Calculated properties

(111) face of germanium capped with hydrogen atoms, reaction SnH4(g) + H* → SnH3* + H2(g) (exchange with a surface group; the two bonds swap partners) at a surface Ge atom, surface cell area 1.25 nm² by r2SCAN+rVV10 → d(Sn–Ge) at the TS (bond formed) 3.54 Å, R(H-H) in the transition-state geometry, new bond 0.85 Å, d(Sn–H) at the TS (bond cleaved) 2.13 Å, d(Ge–H) at the TS (bond cleaved) 2.02 Å, lower bound on the size of the imaginary frequency along the reaction coordinate at the TS 490 1/cm